DFT results

1. B4 ZnO, Au interstitial (Au_i), each chemical potential set to the energy per atom of the pure element: rev-vdW-DF2 with HSE06 band edges (remark: a lower state may be missing; not checked against measurements) formation energy with Fermi level in mid gap 3.48 eV, most stable charge with Fermi level in mid gap 1 e
2. wurtzite CdSe (space group P63mc, #186), Br incorporated on the Se sublattice (Br_Se), each chemical potential set to the energy per atom of the pure element: rev-vdW-DF2 with HSE06 band edges (remark: not checked against measurements) formation energy with Fermi level in mid gap -0.39 eV, most stable charge with Fermi level in mid gap 1 e
3. rutile TiO2 (space group P42/mnm), interstitial Al, with the pure elements as reservoirs: r2SCAN with HSE06 band edges (remark: a lower state may be missing; not checked against measurements) formation energy with Fermi level in mid gap -5.76 eV, most stable charge with Fermi level in mid gap 3 e
4. GaInZnO4 (space group R3m, #160), P incorporated on the Ga sublattice (P_Ga), each chemical potential set to the energy per atom of the pure element: hybrid DFT (HSE06) (remark: not checked against measurements) formation energy with Fermi level in mid gap -0.89 eV, most stable charge with Fermi level in mid gap 2 e, formation energy with Fermi level at valence band top (charge +2) -3.93 eV
5. baddeleyite-type HfO2, Ag interstitial (Ag_i), each chemical potential set to the energy per atom of the pure element: r2SCAN with HSE06 band edges (remark: a lower state may be missing; not checked against measurements) formation energy with Fermi level in mid gap 4.48 eV, most stable charge with Fermi level in mid gap 1 e
6. GeSi3 (space group P-4m2, #115), Ga incorporated on the Ge sublattice (Ga_Ge), ordered alloy, chemical potentials referenced to the elemental phases: rev-vdW-DF2 with HSE06 band edges (remark: not checked against measurements) formation energy with Fermi level in mid gap 0.42 eV, most stable charge with Fermi level in mid gap -1 e
7. 2H-WS2 (space group P63/mmc, #194), Sb incorporated on the S sublattice (Sb_S), each chemical potential set to the energy per atom of the pure element: rev-vdW-DF2 with HSE06 band edges (remark: not converged with the cell's size; not checked against measurements) formation energy with Fermi level in mid gap 2.24 eV, most stable charge with Fermi level in mid gap -1 e
8. ferroelectric orthorhombic ZrO2, Cr incorporated on the Zr sublattice (Cr_Zr), each chemical potential set to the energy per atom of the pure element: hybrid DFT (HSE06) (remark: a hybrid suits this metal reservoir poorly; not checked against measurements) formation energy with Fermi level in mid gap 5.05 eV, most stable charge with Fermi level in mid gap -1 e, formation energy with Fermi level at valence band top (charge +2) 4.57 eV, formation energy with Fermi level at valence band top (charge +1) 5.00 eV, formation energy with Fermi level at valence band top (charge 0) 6.14 eV, formation energy with Fermi level at valence band top (charge -1) 7.81 eV
9. zinc-blende GaAs, F incorporated on the As sublattice (F_As), each chemical potential set to the energy per atom of the pure element: r2SCAN with HSE06 band edges (remark: not checked against measurements) formation energy with Fermi level in mid gap -0.71 eV, most stable charge with Fermi level in mid gap 0.00 e
10. cubic GaSb, P interstitial (P_i), each chemical potential set to the energy per atom of the pure element: rev-vdW-DF2 with HSE06 band edges (remark: an unsure finite-size correction; a lower state may be missing; not checked against measurements) formation energy with Fermi level in mid gap 2.40 eV, most stable charge with Fermi level in mid gap -1 e
11. 2H-MoSe2, N interstitial (N_i), each chemical potential set to the energy per atom of the pure element: hybrid DFT (HSE06) (remark: a lower state may be missing; not checked against measurements) formation energy with Fermi level in mid gap 3.03 eV, most stable charge with Fermi level in mid gap -1 e, formation energy with Fermi level at valence band top (charge 0) 3.05 eV, formation energy with Fermi level at valence band top (charge -1) 3.74 eV
12. B-Ta2O5, Cu interstitial (Cu_i), each chemical potential set to the energy per atom of the pure element: rev-vdW-DF2 with HSE06 band edges (remark: a lower state may be missing; not checked against measurements) formation energy with Fermi level in mid gap 0.41 eV, most stable charge with Fermi level in mid gap 1 e